At the r2SCAN+rVV10 level, the ligand transfer F* + GaCl3 → Cl* + GaFCl2, which hands Cl to a top In atom (originally bonded to 3 O and 3 F) on fluorinated (111) facet of bixbyite In$_{2}$O$_{3}$ carrying 3.4 F per square nanometre (1.78 nm² cell) shows a Cl-In distance at the transition state (a bond that the reaction forms) of 4.11 Å, a Ga-F distance at the transition state (a bond that the reaction forms) of 1.93 Å, a Ga-Cl distance at the transition state (a bond that the reaction breaks) of 2.37 Å and a lower bound on the transition state's imaginary frequency of 31 cm-1.